DFT results

Formula, Symmetry, Method, Remark, E_form [eV per atom]
ordered K0.5Na0.5Ta0.5Nb0.5O3, F-43m, MACE-MPA-0 (machine-learned potential), -, -2.69
Sn2Sc2Te5, Cm, PBE, -, -0.75
TaSn3Se8, C2/m, SevenNet-l3i5 (machine-learned potential), doubtful: it includes the strain energy of another functional's geometry, -0.47
Nb2Cr2CN, P4mm, WC, doubtful: it includes the strain energy of another functional's geometry, -0.71